Calculated properties

We ran transition-state theory with Eckart tunneling on ωB97M-V//ωB97X-D3(BJ) on the gas-phase allyl–chloride exchange CpMo(CO)2(allyl) + SiCl4 → CpMo(CO)2Cl + SiCl3CH2CHCH2 (remark: not checked against measurements; part of the path wasn't followed, so the barrier may be higher) and found that its common logarithm of the limiting high-pressure reaction probability per collision at 100 °C is -28.6, its common logarithm of the limiting high-pressure reaction probability per collision at 200 °C is -23.9, its common logarithm of the limiting high-pressure reaction probability per collision at 300 °C is -20.8 and its common logarithm of the limiting high-pressure reaction probability per collision at 400 °C is -18.6. When the protonolysis reaction GeCl4(g) + HN(CH3)2(g) → GeCl3N(CH3)2(g) + HCl(g) is calculated with transition-state theory with Eckart tunneling on ωB97M-V//ωB97X-D3(BJ) (remark: this method missed its lab check on rates), the common logarithm of the limiting high-pressure reaction probability per collision at 100 °C is -9.0, the common logarithm of the limiting high-pressure reaction probability per collision at 200 °C is -8.3, the common logarithm of the limiting high-pressure reaction probability per collision at 300 °C is -7.8 and the common logarithm of the limiting high-pressure reaction probability per collision at 400 °C is -7.5. When the gas-phase addition W((CH3)3CN)2(N(CH3)2)2 + HCl → W((CH3)3CNH)((CH3)3CN)(N(CH3)2)2Cl is calculated with transition-state theory with Eckart tunneling on ωB97M-V//ωB97X-D3(BJ) (remark: not checked against measurements; overstated, as the saddle lies below the reactants; may be far slower at low pressure), the common logarithm of the limiting high-pressure reaction probability per collision at 100 °C is -0.8, the common logarithm of the limiting high-pressure reaction probability per collision at 200 °C is -1.6, the common logarithm of the limiting high-pressure reaction probability per collision at 300 °C is -2.1 and the common logarithm of the limiting high-pressure reaction probability per collision at 400 °C is -2.4. When the gas-phase ligand-exchange reaction CrO2Cl2 + SiH2I2 → CrO2ClI + SiH2ClI is calculated with transition-state theory with Eckart tunneling on ωB97M-V//ωB97X-D3(BJ) (remark: not checked against measurements), the common logarithm of the limiting high-pressure reaction probability per collision at 100 °C is -20.4, the common logarithm of the limiting high-pressure reaction probability per collision at 200 °C is -17.3, the common logarithm of the limiting high-pressure reaction probability per collision at 300 °C is -15.3 and the common logarithm of the limiting high-pressure reaction probability per collision at 400 °C is -13.9.